DFT results

| Compound | Symmetry | Theory | Theoretical smallest direct band-gap energy E_g,dir [eV] |
|---|---|---|---|
| BaCdCoF6 | P-31c | HSE06 | 4.38 |